The (11-20) surface of RhTi2N (R-3m, no. 166) (8.7 Å film) was studied in HISS, where its vacuum work function equals 3.52 eV.